According to r²SCAN+U, tetragonal CoO6SnSr2 (No. 123) has a G-modulus of 95.2 GPa, an elastic modulus of 239 GPa, a transverse contraction ratio of 0.25, a volumetric mass density of 6.01 g/cm^3, a modulus of hydrostatic compression of 161 GPa and a universal anisotropic index of 0.05.

At the r²SCAN+U level, pyrochlore F6Hg2Ni2S shows a G-modulus of 29.5 GPa, an elastic modulus of 80.8 GPa, a transverse contraction ratio of 0.37, a volumetric mass density of 7.14 g/cm^3, a modulus of hydrostatic compression of 104 GPa and a universal anisotropic index of 0.01.

Experimentally, Hf3N4 (cubic (c-Hf3N4), I-43d) has a density of 13.06 g/cm³. Experimentally, Hf3N4 (phase not stated) has a bulk modulus of 227 GPa. At the r2SCAN level, rhombohedral hafnium(IV) nitride (Hf3N4) (No. 166) shows a G-modulus of 72.1 GPa, an elastic modulus of 195 GPa, a transverse contraction ratio of 0.36, a volumetric mass density of 11.7 g/cm^3, a modulus of hydrostatic compression of 219 GPa and a universal anisotropic index of 9.0.

Experimentally, AsCuSe (Pbcn) has a density of 5.5 g/cm³ (single crystal, measured density). According to r2SCAN, trigonal AsCuSe (No. 164) has a G-modulus of 20.7 GPa, an elastic modulus of 56.5 GPa, a transverse contraction ratio of 0.37, a volumetric mass density of 5.61 g/cm^3, a modulus of hydrostatic compression of 71.1 GPa and a universal anisotropic index of 2.5.

According to r2SCAN, tetragonal Ga4Ir3PtSr2 (No. 115) has a G-modulus of 40.9 GPa, an elastic modulus of 110 GPa, a transverse contraction ratio of 0.35, a volumetric mass density of 10.7 g/cm^3, a modulus of hydrostatic compression of 122 GPa and a universal anisotropic index of 0.15.

At the r2SCAN level, tetragonal Al3F19Pb5 (No. 108) shows a G-modulus of 22.5 GPa, an elastic modulus of 57.4 GPa, a transverse contraction ratio of 0.27, a volumetric mass density of 6.62 g/cm^3, a modulus of hydrostatic compression of 39.9 GPa and a universal anisotropic index of 0.82.

At the r²SCAN+U level, Ba5Nd8Mn4O21 (I4/m) shows a G-modulus of 53.1 GPa, an elastic modulus of 138 GPa, a transverse contraction ratio of 0.30, a volumetric mass density of 6.61 g/cm^3, a modulus of hydrostatic compression of 114 GPa and a universal anisotropic index of 0.26.

At the r2SCAN level, Co2AuSi4 (R-3m) shows a G-modulus of 50.6 GPa, an elastic modulus of 137 GPa, a transverse contraction ratio of 0.36, a volumetric mass density of 7.35 g/cm^3, a modulus of hydrostatic compression of 162 GPa and a universal anisotropic index of 2.4.

At the r2SCAN level, trigonal Au2Ca3Mg2P4 (No. 164) shows a G-modulus of 42.0 GPa, an elastic modulus of 105 GPa, a transverse contraction ratio of 0.25, a volumetric mass density of 4.89 g/cm^3, a modulus of hydrostatic compression of 68.1 GPa and a universal anisotropic index of 0.22.

According to r2SCAN, monoclinic Ga4La3Sc2 (No. 12) has a G-modulus of 30.3 GPa, an elastic modulus of 76.9 GPa, a transverse contraction ratio of 0.27, a volumetric mass density of 5.56 g/cm^3, a modulus of hydrostatic compression of 54.6 GPa and a universal anisotropic index of 1.0.

According to r²SCAN+rVV10, orthorhombic Ba4InO2 (No. 46) has a G-modulus of 9.8 GPa, an elastic modulus of 26.3 GPa, a transverse contraction ratio of 0.34, a volumetric mass density of 5.28 g/cm^3, a modulus of hydrostatic compression of 26.5 GPa and a universal anisotropic index of 4.0.

At the r2SCAN level, hexagonal CuGeLa (No. 187) shows a G-modulus of 45.1 GPa, an elastic modulus of 114 GPa, a transverse contraction ratio of 0.27, a volumetric mass density of 6.91 g/cm^3, a modulus of hydrostatic compression of 82.2 GPa and a universal anisotropic index of 0.19.